## bare, unpassivated (0001) surface of the α polymorph of Al2O3, Zn atom (in CH3Zn; bonded to C, and to 2 O of the surface) of reacted ZnMe2 (split into CH3Zn (on O) and CH3 (on Al)), 0.73 nm⁻² coverage
r²SCAN+rVV10 results
remark: other products may be lower
bond length Zn-C: 1.92 Å
shortest bond length Zn-O (to the surface): 2.01 Å
longest bond length Zn-O (to the surface): 2.06 Å
height above the adsorbate-free surface's top heavy atom: 1.4 Å

## uncovered (111) face of CoSi2 with a terminal silicon–cobalt–silicon trilayer, Zn atom (in C2H5Zn; bonded to C, and to 3 Si and 2 Co of the surface) of reacted ZnEt2 (split into C2H5Zn (on Co and Si) and C2H5 (on Si)), 0.91 nm⁻² coverage
r²SCAN+rVV10 results
remark: other products may be lower
bond length Zn-C: 1.98 Å
shortest bond length Zn-Si (to the surface): 2.53 Å
longest bond length Zn-Si (to the surface): 2.60 Å
shortest bond length Zn-Co (to the surface): 2.78 Å
longest bond length Zn-Co (to the surface): 2.87 Å
height above the adsorbate-free surface's top heavy atom: 1.3 Å